r2SCAN+rVV10 predicts that a neutral Te vacancy defect (Vac<sub>Te</sub>) in BaYCuTe<sub>3</sub> (space group No. 63) has a ΔM<sub>tot</sub> per vacancy of 0.00 μB. r2SCAN+rVV10 predicts that Ag<sub>3</sub>BiTe<sub>4</sub>(01-1) surface (space group No. 2) (remark: perhaps lowered by a distortion) has a surface energy γ of 0.4 J/m2.